DFT results

YZrF7 (space group P21, #4), conduction-band electrons
functional: r2SCAN + spin-orbit coupling
S (600 K, doping 1e+18 cm⁻³): -759 uV/K
S (600 K, doping 1e+19 cm⁻³): -560 uV/K
S (600 K, doping 1e+20 cm⁻³): -362 uV/K
S (600 K, doping 1e+21 cm⁻³): -168 uV/K

strontium germanate (SrGeO3) (space group C2/c, #15), conduction-band electrons
functional: r2SCAN + spin-orbit coupling
S (600 K, doping 1e+18 cm⁻³): -474 uV/K
S (600 K, doping 1e+19 cm⁻³): -279 uV/K
S (600 K, doping 1e+20 cm⁻³): -111 uV/K

LiMgAuSn (space group F-43m, #216), conduction-band electrons
functional: r2SCAN + spin-orbit coupling
remark: The undoped crystal's own electrons and holes change the coefficient by 10 μV/K or more up to 10²¹ per cm³ at 300 K, up to 10²¹ at 600 K and up to 10²¹ at 900 K, and the second set's often at heavier doping and lower temperature too. Those values hang on the overlap, and on giving electrons and holes the same relaxation time. r2SCAN can close a real gap. HSE06 gives these bands no gap
S (600 K, doping 1e+18 cm⁻³): -1 uV/K
S (600 K, doping 1e+19 cm⁻³): -1 uV/K
S (600 K, doping 1e+20 cm⁻³): -1 uV/K
S (600 K, doping 1e+21 cm⁻³): -6 uV/K

half-Heusler ErNiSb, hole carriers
functional: HSE
S (600 K, doping 1e+18 cm⁻³): 214 uV/K
S (600 K, doping 1e+19 cm⁻³): 320 uV/K
S (600 K, doping 1e+20 cm⁻³): 154 uV/K
S (600 K, doping 1e+21 cm⁻³): 46 uV/K

CaCu2Ge2 (space group I4/mmm, #139), conduction-band electrons
functional: r2SCAN + spin-orbit coupling
remark: The undoped crystal's own electrons and holes change the coefficient by 10 μV/K or more up to 10²¹ per cm³ at 300 K, up to 10²¹ at 600 K and up to 10²¹ at 900 K, and the second set's often at heavier doping and lower temperature too. Those values, of which some even have their sign reversed, hang on the overlap, and on giving electrons and holes the same relaxation time. r2SCAN can close a real gap
S (600 K, doping 1e+18 cm⁻³): 4 uV/K
S (600 K, doping 1e+19 cm⁻³): 4 uV/K
S (600 K, doping 1e+20 cm⁻³): 4 uV/K
S (600 K, doping 1e+21 cm⁻³): 4 uV/K

LaCuW2O8 (space group P-1), electrons
functional: HSE06 + spin-orbit coupling
S (600 K, doping 1e+18 cm⁻³): -699 uV/K
S (600 K, doping 1e+19 cm⁻³): -500 uV/K
S (600 K, doping 1e+20 cm⁻³): -303 uV/K
S (600 K, doping 1e+21 cm⁻³): -119 uV/K

CuPSe4 (space group C2/c), electrons
functional: HSE06 + spin-orbit coupling
S (600 K, doping 1e+18 cm⁻³): -700 uV/K
S (600 K, doping 1e+19 cm⁻³): -502 uV/K
S (600 K, doping 1e+20 cm⁻³): -306 uV/K
S (600 K, doping 1e+21 cm⁻³): -122 uV/K

inverse spinel Zn2SnO4 (space group Imma), electrons
functional: HSE06 + spin-orbit coupling
S (600 K, doping 1e+18 cm⁻³): -411 uV/K
S (600 K, doping 1e+19 cm⁻³): -220 uV/K
S (600 K, doping 1e+20 cm⁻³): -74 uV/K

Nb4AlC3 (space group P63/mmc, #194), conduction-band electrons
functional: HSE06 + spin-orbit coupling
S (600 K, doping 1e+18 cm⁻³): -26 uV/K
S (600 K, doping 1e+19 cm⁻³): -26 uV/K
S (600 K, doping 1e+20 cm⁻³): -26 uV/K
S (600 K, doping 1e+21 cm⁻³): -27 uV/K

MgAlO(PO4) (space group P21/c, #14), conduction-band electrons
functional: r2SCAN + spin-orbit coupling
S (600 K, doping 1e+18 cm⁻³): -491 uV/K
S (600 K, doping 1e+19 cm⁻³): -296 uV/K
S (600 K, doping 1e+20 cm⁻³): -122 uV/K

ZnInAlTeSe3 (space group P1, #1), hole carriers
functional: r2SCAN + spin-orbit coupling
S (600 K, doping 1e+18 cm⁻³): 589 uV/K
S (600 K, doping 1e+19 cm⁻³): 394 uV/K
S (600 K, doping 1e+20 cm⁻³): 218 uV/K
S (600 K, doping 1e+21 cm⁻³): 96 uV/K

cubic zinc hexafluorozirconate, hole carriers
functional: HSE06 + spin-orbit coupling
S (600 K, doping 1e+18 cm⁻³): 821 uV/K
S (600 K, doping 1e+19 cm⁻³): 623 uV/K
S (600 K, doping 1e+20 cm⁻³): 424 uV/K
S (600 K, doping 1e+21 cm⁻³): 225 uV/K

RbLaS2 (space group R-3m, #166), hole carriers
functional: HSE06 + spin-orbit coupling
S (600 K, doping 1e+18 cm⁻³): 762 uV/K
S (600 K, doping 1e+19 cm⁻³): 564 uV/K
S (600 K, doping 1e+20 cm⁻³): 372 uV/K
S (600 K, doping 1e+21 cm⁻³): 205 uV/K

GeSb2Se4 (space group R3m), electrons
functional: r2SCAN + spin-orbit coupling
remark: The undoped crystal's own electrons and holes change the coefficient by 10 μV/K or more up to 10¹⁹ per cm³ at 300 K, up to 10²⁰ at 600 K and up to 10²⁰ at 900 K, and the second set's often at heavier doping and lower temperature too. Those values, of which some even have their sign reversed, hang on the gap, and on giving electrons and holes the same relaxation time. r2SCAN usually makes a gap too narrow. HSE06 gives these bands a gap of 0.08 eV
S (600 K, doping 1e+18 cm⁻³): 25 uV/K
S (600 K, doping 1e+19 cm⁻³): -22 uV/K
S (600 K, doping 1e+20 cm⁻³): -146 uV/K
S (600 K, doping 1e+21 cm⁻³): -70 uV/K

terbium phosphide (TbP) (space group Fm-3m, #225), conduction-band electrons
functional: HSE
S (600 K, doping 1e+18 cm⁻³): -10 uV/K
S (600 K, doping 1e+19 cm⁻³): -10 uV/K
S (600 K, doping 1e+20 cm⁻³): -13 uV/K
S (600 K, doping 1e+21 cm⁻³): -30 uV/K

SrBAsO5 (space group P3121), electrons
functional: r2SCAN + spin-orbit coupling
S (600 K, doping 1e+18 cm⁻³): -502 uV/K
S (600 K, doping 1e+19 cm⁻³): -306 uV/K
S (600 K, doping 1e+20 cm⁻³): -131 uV/K